At the r2SCAN+rVV10 level, tetragonal Pt8Te(112) in I4/mmm shows a surface energy σ of 1.4 J/m^2.